TaNb3Co8 (R3m) (+1% biaxial strain in the (0001) plane) was studied in GGA-PBE, where its magnetic moment equals 0.15 μB per atom. triclinic SnZnCu2S3Se (P1, #1) (+1.2% axial strain in the [010] direction) was studied in r²SCAN, where its lattice constant a equals 5.453 Å, its lattice constant b equals 5.553 Å, its lattice constant c equals 6.696 Å, its density equals 4.888 g/cm³, its mean distance to the nearest neighbour equals 2.338 Å and its shortest distance from Zn to its first shell of neighbours equals 2.341 Å. Within RPBE, trigonal GaScYN3 (P3m1, #156) is found to have a hole mass (harmonic mean over directions) of 0.615 m_e. Within GGA-PBEsol, B2 FeRh (Pm-3m) is found to have a density of states within about 0.2 eV of the Fermi level of 1.012 states/eV per atom, a mean Fermi velocity of 3.090 10⁵ m/s, a spin polarisation near the Fermi level of -73.54 % and a largest spin moment on one atom of 3.134 μB. In experiments on it, the ordered moment is 3.2 μB (CsCl type, for Fe, ferromagnetic phase, above transition, neutron diffraction).